DFT results

| crystal | space group | case | observed | theory | remark | result |
|---|---|---|---|---|---|---|
| Al2 Ga2 Mg1 | I4/mmm | Mg_Al⁰ center, 45-atom simulation cell | - | PBEsol | doubtful | density of states within about 0.4 eV of the Fermi energy 0.288 states/eV per atom |
| I2 O1 Y2 | C2/m | - | - | r2SCAN+D3(BJ) | - | density of states within about 0.4 eV of the Fermi energy 0.473 states/eV per atom |
| (10-10)-oriented Al3 Ir1 Ni2 Y3 surface | P-62m | 6.0 Å thick | - | PET-OMat-S (machine-learned potential) | - | surface energy σ 1.28 J m⁻² |
| B1 Rh2 | Pnnm | - | - | BLYP | - | density of states within about 0.2 eV of the Fermi energy 0.856 states/eV per atom |
| Se4 V5 | I4/m | Si_V center (12-fold site), 1-in-15 replacement | - | PBEsol+DMFT | - | maximum dynamically screened moment of a d shell in the paramagnetic state 0.345 μB; largest instantaneous d-shell magnetic moment 1.898 μB |
| ZnAs2 | P21/c | Ga substituting for Zn (site 1 of 2), 1 in 16 | undoped ZnAs2 (P21/c): band gap = 0.92 eV | PBEsol | - | computed largest energy gap near the Fermi level 0.260 eV; computed energy separation between the highest filled and lowest empty states 0.000 eV |
| O5 Ta2 | C2/m | - | - | PBEsol | - | Debye characteristic temperature from elastic data 260.9 K |
| (100)-oriented beta′-TiCu4 surface | - | 11.6 Å thick | - | OFR2 | - | E_vac − E_F 4.47 eV |
| (11-20)-oriented Be1 Te3 Zn2 surface | P3m1 | 4.2 Å thick | - | HSE06 | - | computed band gap E_g 3.38 eV |
| NiSb2O6 | P42/mnm | (100) surface, 7.0 Å film | - | HSE06 | - | average distance from each atom to its closest neighbor 1.940 Å; film thickness (nucleus to nucleus) 6.797 Å; smallest interatomic separation 1.858 Å |
| LaHBr2 | P63/mmc | - | - | vdW-DF2 | - | average volume per atom 27.5 Å³/atom |
| Ba3 Ge4 Ir4 | I-42m | Ru_Ir center, 1-in-12 replacement | - | r2SCAN | - | density of states within about 0.4 eV of the Fermi energy 0.538 states/eV per atom |
| (10-10)-oriented Cu2 Ga1 Pt1 Sc4 surface | R-3m | 5.3 Å thick | - | PBEsol | - | density of states within about 0.2 eV of the Fermi energy 0.862 states/eV per atom |
| N1 Sc2 | P63mc | - | - | PBEsol | without LO-TO splitting | highest Γ-point phonon frequency 473 1/cm |
| Hf2 Ni1 Ta1 | P4/mmm | - | - | PET-OMat-S (machine-learned potential) | - | lowest q = 0 optical phonon frequency ν_opt (minus sign if imaginary) 88.40 1/cm |
| (11-20)-oriented Cu2 O4 Sc1 Y1 surface | P-3m1 | 5.0 Å thick | - | r2SCAN | - | ionization potential (IP) 3.94 eV |
| (110)-oriented Cu5 La4 Y1 surface | P4/mmm | 10.0 Å thick | - | BLYP | - | density of states within about 0.2 eV of the Fermi energy 1.077 states/eV per atom |
| Ag2 S2 Se1 Te1 | Cmc21 | - | - | MS1 | doubtful: it includes the strain energy of another functional's geometry | formation energy 0.03 eV per atom |
| Cs2VF6 | Fm-3m | Sb substituting for V, 1 in 4 | - | LDA+U | - | total magnetization of the cell 4 μB; highest spin magnetic moment among all atomic sites 1.301 μB |
| In8Ge2Sb4SeS | Amm2 | - | - | PET-OMat-S (machine-learned potential) | - | modulus of rigidity (Hill average) 18.19 GPa; VRH Young's modulus 47.32 GPa; maximum phonon frequency at Γ (simulation cell) 205.4 1/cm; mixing energy relative to In4GeSb2Se and In4GeSb2S in the I-42m structure 0.542 meV atom⁻¹; Hill-averaged Poisson ratio 0.301; longitudinal wave speed c_L in a polycrystal 3.514 km s⁻¹ |
| ScAsSe | Pnma | (001) surface, 18.1 Å film | - | PBEsol | - | ionization potential (IP) 4.44 eV |
| (010)-oriented Cl2 K1 surface | C2/m | 4.3 Å thick | - | HSE12 | doubtful: it includes the strain energy of another functional's geometry | surface energy σ 0.22 J m⁻² |
| As4 Au1 Cu3 La2 | P-4m2 | V_As⁰ center (site 1 of 3), 40-atom host supercell, chemical potentials taken from the elemental phases | - | r2SCAN | - | defect formation enthalpy ΔH_f 0.49 eV |
| Mg1 Ni2 O4 | I41/amd | Ca_Mg center, 1-in-4 replacement | - | PBEsol | - | density of states within about 0.4 eV of the Fermi energy 0.469 states/eV per atom; spin polarisation near the Fermi level 85.19 %; total magnetization of the cell 8 μB; highest spin magnetic moment among all atomic sites 0.862 μB |
| SnN2 | Pa-3 | - | - | optB86b-vdW | doubtful: it includes the strain energy of another functional's geometry | formation energy 0.23 eV per atom |
| Ni4 Pd1 Ti1 | F-43m | V_Pd⁰ center, 24-atom simulation cell | - | HSE06 | - | density of states within about 0.4 eV of the Fermi energy 0.555 states/eV per atom |
| Au1 Pt3 Sb8 | R-3 | - | - | PBEsol | - | average volume per atom 23.0 Å³/atom |
| K2CaBr4 | C2/m | - | - | r2SCAN+D3(BJ)-ATM | doubtful | electron effective mass m* 0.82 m0 |
| Al4Ga4SeSTe10 | P1 | - | - | mTASK | - | hole eff. mass (directional harmonic avg.) 0.619 m0 |
| (100)-oriented Ge2 Ni2 Np1 surface | I4/mmm | 8.0 Å thick | - | PBEsol | not the ground state | E_vac − E_F 4.09 eV |
| (10-11)-oriented O1 Sr1 surface | P63/mmc | 14.9 Å thick | - | rMS-RPBEl | doubtful: it includes the strain energy of another functional's geometry | surface energy σ 0.88 J m⁻² |
| Hf2 Se7 Ta2 Te1 | Pm | Cl_Se center (site 5 of 7), 1-in-14 replacement | - | PET-MAD-S 1.6 (machine-learned potential) | doubtful: it includes the strain energy of another functional's geometry | ΔE_sub -0.62 eV |